DFT results

Crystal	Symmetry	System	Theory	Remark	top zone-centre optical mode [cm⁻¹]
ScTiMn₄	F4̄3m, #216	-	DFT (PBEsol)	without LO-TO splitting	370
ordered GaI₀.₅Br₀.₅	C2/m, #12	-	rVV10	without LO-TO splitting	302
PbP₂Te₄	R3̄m, #166	-	rVV10	without LO-TO splitting	242
Ag₂B₂SeTe₃	C2, #5	+3% (001) biaxial strain, out-of-plane dimension fixed	DFT (r2SCAN)	without LO-TO splitting	510